DFT results

crystal & symmetry & functional & result \\
\hline
PdPt2Ag & No. 166 & DFT (r2SCAN) & mean spins with what they induce (Pd) 0.65 μB \\
CsCrSnSe4 & No. 6 & r2SCAN+rVV10 & mean spins with what they induce (Cr) 3 μB \\